Calculations on lanthanum zinc silicide (LaZnSi) in Pmmm, #47 with r2SCAN yield an electronic density of states at the Fermi level N(E_F) of 0.58 per eV per atom.
With r2SCAN, we obtain for Ti7TaC8 in Fm-3m an electronic density of states at the Fermi level N(E_F) of 0.17 per eV per atom.
With r2SCAN, we obtain for Ru2CrAl in P4/mmm an electronic density of states at the Fermi level N(E_F) of 0.94 per eV per atom.
Calculations on copper phosphide (CuP) in Cmcm, #63 with r2SCAN yield an electronic density of states at the Fermi level N(E_F) of 0.29 per eV per atom.